α-cristobalite SiO2(101) with 4.9 single silanols per nm², C atom (in C3H7ClSi; bonded to 2 H and 2 C) of the adsorbed product of the step O-Si(nPr)Cl2* + H → O-Si(nPr)Cl* + HCl (earlier: Si(nPr)Cl3 binds at O-H and loses Cl as HCl), coverage 0.61 per nm²; PBEsol ΔSCF on r2SCAN+rVV10 geometries (remark: not checked against measurements; the product may have lower forms); core-level C 1s binding-energy shift (relative to C bonded to 2 H and 2 C in gaseous Si(nPr)Cl3) -0.68 eV